Calculated properties

formula	symmetry	system	theory	remark	gallium-69 hyperfine parameter along the principal axis of weakest coupling [MHz]	gallium-69 hyperfine parameter along the principal axis of second-strongest coupling [MHz]	gallium-69 hyperfine parameter along the principal axis of strongest coupling [MHz]
beta-Ga₂O₃	C2/m, No. 12	C in an interstitial position, charge +3, spin 1/2, about Cs symmetry, nucleus: Ga with 4 O at 1.79 to 1.96 Å, 2.68 Å from the atom with the most spin	DFT-HSE06	this charge is never the stable one; the isotropic part lacks core polarization	139	140	161
wurtzite GaN	P6₃mc, No. 186	Ni replacing Ga, charge -1, spin 1, about C1 symmetry, nucleus: Ga with 4 N at 1.90 to 1.96 Å, 3.17 Å from the atom with the most spin	DFT-HSE06	the isotropic part lacks core polarization	10.9	11.1	13.9
ZnGaInO₄	P2/m, No. 10	pair made of Li replacing Zn and N replacing O, Ga and Zn ordered in rows, charge +3, spin 1/2, on the O site with 2 Ga and 2 Zn at a mean 1.99 Å, about C1 symmetry, nucleus: Ga with 5 O at 1.86 to 2.12 Å, 3.25 Å from the atom with the most spin	DFT-HSE06	the isotropic part lacks core polarization	23.9	24.0	32.7